According to r2SCAN+rVV10, the reaction O-Si(SiCl3)Cl2* + H2O → O-Si(SiCl3)Cl(OH)* + HCl (co-reactant's ligand exchange; following O-H* + Si2Cl6 → O-Si(SiCl3)Cl2* + HCl; the grafted Si is bonded to one O of the surface; SiCl3 = trichlorosilyl) on α-cristobalite SiO2(101) with 4.9 single silanols per nm² (1.63 nm² cell) (remark: this method missed its lab check on barriers) has a ΔE‡ (from the adsorbed state) of 0.54 eV, an ETS − E(separated reactants) of -0.12 eV and a backward barrier from the adsorbed products of 0.62 eV.
At the rev-vdW-DF2//r2SCAN+rVV10 level, the etch step (*Si)GeBr3 + H(g) → *Si• + GeHBr3(g) (H• breaking the last Ge-Si back bond, from the Ge side) on Si(111):H with one H per top Si (surface unit cell of 1.15 nm²) (remark: r2SCAN+rVV10 missed its lab check on barriers; its electronic state is in doubt; semilocal DFT tends to lower or remove radicals' barriers; the saddle covers only a later part of the step) shows an activation energy from the initial state of 0.23 eV and a max_(i<j) (Ej − Ei) along the reaction path, including desorption of 0.37 eV.